Simulation summary

| Crystal | Space group | System | Functional | Remark | Result |
|---|---|---|---|---|---|
| splitting of adsorbed SiF₃N(CH₃)₂ into adsorbed SiF₂N(CH₃)₂ and one fluorine adatom on the silicon-terminated (101̄1) plane of hexagonal MoSi₂ | - | - | optB88-vdW//rev-vdW-DF2 | not checked against measurements | reaction energy (each species adsorbed separately) -0.53 eV |
| Ge | Fd3̄m | interstitial potassium at an intrinsic stacking fault on the (111) plane, charge q = +1, vs. its ground-state bulk site | HSE06 on r2SCAN geometries (VASP) | not checked against measurements | site energy (1.6 Å from the fault's middle, beside 6 Ge) -1.258 eV |
| aqueous-phase Si–C bond cleavage by H2O in a Si(OSiH₃)₃-CH₃ cluster model of low-k organosilicate glass | - | associative reaction in pure water with 3 more waters included explicitly | ωB97M-V/SMD//B3LYP-D4 | this method missed its lab check | Gibbs energy of the reactant complex relative to the separated reactants (25 °C) 27.3 kJ/mol; Gibbs energy of the first transition state relative to the separated reactants (Si-O forms and 2 H transfers, 25 °C) 115.3 kJ/mol; Gibbs energy of the second transition state relative to the separated reactants (Si-C breaks and H transfer, 25 °C) 206.5 kJ/mol; Gibbs energy of the product complex relative to the separated reactants (25 °C) -66.1 kJ/mol |
| a bilayer of MoSSe (S-Mo-Se from the bottom) on MoSe2 in AbA CbC stacking | - | sites lettered from the bottom, anions in capitals, strained to a common lattice | LDA | not checked against measurements | energy relative to AbA BaB stacking 25.45 meV per unit cell; interlayer spacing between the facing atomic planes 3.029 Å; electrostatic potential step (vacuum above minus below) 567.4 mV; interlayer shear mode of rigid layers 15.7 cm-1; interlayer breathing mode of rigid layers 27.6 cm-1 |
| SiBrCl* → SiCl* + Br* on the Si-terminated TaSi₂(101̄2) surface | - | - | optB88-vdW//rev-vdW-DF2 | the same calculation in rev-vdW-DF2 missed its lab check | activation barrier from the adsorbed reactant 0.17 eV |
| the Σ77 (8-23)[11-2] symmetric tilt grain boundary in fcc Al | - | - | r2SCAN + Landauer transport | this method missed its lab check | specific resistance 0.294 fΩ m²; mean electron reflection probability 29.7 %; Landauer conductance per area 1.011 ×10¹⁵ S/m² |
| clean Si(100)-p(2×2) with buckled dimers | - | surface Si atom (bonded to 3 Si, and to O of the adsorbate; 0.3 Å below the adsorbate-free surface's top heavy atom) beside the adsorbed product of the step MoO2Cl2 → MoO2Cl* + Cl*, adsorbate coverage of 0.85 per nm² | r2SCAN ΔSCF on r2SCAN+rVV10 geometries | its lab check passed, but had no case like this; the product may have lower forms; less sure, as electrons probably drifted into a level that the hole pulls down | core-level Si 2p3/2 binding energy (from the vacuum level of the adsorbate-free surface, calibrated to one measured line) 105.08 eV; core-level Si 2p3/2 binding-energy shift (relative to the substrate's own line) 0.83 eV; final-state (screening) part of the Si 2p3/2 shift (relative to the substrate's own line) 0.23 eV |
| clean tungsten (110) surface | - | reaction Hf(NMe2)4 → Hf(NMe2)3* + NMe2* (Hf(NMe2)4 = tetrakis(dimethylamido)hafnium) at a full inhibitor layer of methanethiol (bound by MeSH → CH3S* + ½ H2; 8.1 per nm²), less one molecule per cell,, 1.48 nm² slab cell, gas phase at 10 Pa | transition-state theory on r2SCAN+rVV10 | not checked against measurements; a higher saddle may lie on the way; an unconfirmed saddle; the inhibitors move aside, over an unknown barrier; the product can fall back, so it assumes a further step that takes 1 s; the reference layer relaxed to a lower form; with estimated vibrations | log10 of the net rate per site in s⁻¹, ignoring competing reactions (150 °C) -43.8; log10 of the net rate per site in s⁻¹, ignoring competing reactions (250 °C) -39.2; log10 of the net rate per site in s⁻¹, ignoring competing reactions (350 °C) -36.1 |